Calculated properties

At the DFT-PBEsol level, a freestanding sheet of Mo₃S₄Se₂ shows a mean distance to the nearest neighbour of 2.415 Å, a height between the outermost atoms of 3.439 Å, a lattice constant a of 3.170 Å, a lattice constant b of 17.44 Å and a mean distance from the Mo site to its 6 nearest neighbours of 2.466 Å. According to DFT-PBEsol, FeScC₂ [Amm2] (biaxially strained by +1.6% in the (001) plane, cell otherwise fixed) has a mean distance to the nearest neighbour of 1.785 Å, a shortest distance from Sc to its first shell of neighbours of 2.447 Å and a longest distance from Sc to its first shell of neighbours of 2.858 Å. At the DFT-HSE06 level, NiCs₂IClBr₂ [Pm] (using the Cs₂PtIClBr₂ cell parameters) shows a mean distance to the nearest neighbour of 2.706 Å and a mean distance from the Ni site to its 4 nearest neighbours of 2.365 Å. At the DFT-PBEsol level, Ba2Au4Sn2SeS5Te2 [P1] (on the lattice of Ba2Ag4Sn2SeS5Te2) shows a mean distance to the nearest neighbour of 2.524 Å and a mean distance from the Au site to its first shell of neighbours of 2.710 Å. According to DFT-r2SCAN, AgCd2GaSe4 [Cm] (+2% biaxial strain in the (010) plane, other dimensions held) has a mean distance to the nearest neighbour of 2.537 Å, a shortest distance from Ga to its first shell of neighbours of 2.396 Å and a longest distance from Ga to its first shell of neighbours of 2.565 Å. At the DFT-HSE06 level, WTiRb₂N₄ [I4̄] (biaxially strained by +2% in the (001) plane, cell otherwise fixed) shows a mean distance to the nearest neighbour of 2.210 Å, a shortest distance from W to its first shell of neighbours of 1.856 Å and a longest distance from W to its first shell of neighbours of 1.856 Å. According to DFT-r2SCAN, Hf4Ga2GeC [P-3m1] (on the lattice of Ti4Ga2GeC) has a mean distance to the nearest neighbour of 2.521 Å and a mean distance from the Hf site to its first shell of neighbours of 2.734 Å. At the DFT-HSE06 level, Cd₄MgS₄Te [R3m] (uniaxial [0001] strain of +2.4%, laterally clamped) shows a mean distance to the nearest neighbour of 2.574 Å, a shortest distance from Cd to its first shell of neighbours of 2.559 Å and a longest distance from Cd to its first shell of neighbours of 2.869 Å. At the DFT-r2SCAN level, Hf2Mn2N [Cmmm] (on the lattice of Hf2Ti2N) shows a mean distance to the nearest neighbour of 2.173 Å and a mean distance from the Mn site to its first shell of neighbours of 2.135 Å. At the r²SCAN+D3(BJ) level, GaZnCuO₃ [P3m1] (using the CuZnAlO₃ cell parameters) shows a mean distance to the nearest neighbour of 2.003 Å and a mean distance from the Ga site to its 6 nearest neighbours of 1.981 Å. At the DFT-HSE06 level, Al₄In₂P₅Sb [P3m1] (biaxially strained by +1.5% in the (101̄0) plane, cell otherwise fixed) shows a mean distance to the nearest neighbour of 2.443 Å, a shortest distance from P to its first shell of neighbours of 2.382 Å and a longest distance from P to its first shell of neighbours of 2.574 Å. At the DFT-PBEsol level, CsAlF₄ (caesium tetrafluoroaluminate) [P4/mbm] (using the RbAlF₄ cell parameters) shows a mean distance to the nearest neighbour of 1.976 Å and a mean distance from the Cs site to its 8 nearest neighbours of 2.915 Å.